first transition state for cleavage of the Si-N bond in the silicon nitride cluster model Si(NH2)2(OH)-NHSiH3 by aqueous HF2⁻, no further explicit waters, etchant at 1 mol/L, associative path; at this point: Si-F forms
functional: ωB97M-V/SMD//B3LYP-D4
Si-N Wiberg bond order (bond to the leaving group): 0.74
intrinsic atomic orbital charge on the central Si: 1.81 e
intrinsic atomic orbital charge on the leaving N: -1.21 e
Si-F Wiberg bond order (forming bond): 0.16